{"formula": "PbGe", "sg": "I-4m2, No. 119", "xc": "r2SCAN", "density of states within about 0.2 eV of the Fermi level [states/eV per atom]": 0.475, "mean Fermi velocity [10⁵ m/s]": 12.01}
{"formula": "Cr6FeNi", "sg": "Pm-3, No. 200", "xc": "PBE", "density of states within about 0.2 eV of the Fermi level [states/eV per atom]": 1.373, "spin polarisation near the Fermi level [%]": 12.58, "largest spin moment on one atom [μB]": 1.164}
{"formula": "TiPtSiP", "sg": "P4/nmm, No. 129", "xc": "LDA", "density of states within about 0.2 eV of the Fermi level [states/eV per atom]": 0.477}
{"formula": "AgBaBi", "sg": "P-6m2, No. 187", "xc": "PBEsol", "remark": "doubtful", "density of states within about 0.2 eV of the Fermi level [states/eV per atom]": 0.125}